Formula  System  Functional  Remark  Bond distance R(Ti–H) [angstrom]  Shortest Ti–Si bond length [angstrom]  Longest Ti-Si bond distance [angstrom]  Surface–adsorbate Ti–C bond length [angstrom]
clean C54-TiSi₂(001)  surface Ti atom (bonded to H and 7 Si, and to C of the adsorbate; 0.1 Å below the adsorbate-free surface's top heavy atom) beside reacted Ta(NtBu)(NEt2)3 (split into C12H29N3Ta (on Si and Ti) and C4H10N (on Si and Ti)), θ = 0.64 nm⁻²  r2SCAN+rVV10  the thin slab distorts; the surface is metastable, as it has a lower form; other products may be lower  2.14  2.47  2.84  2.75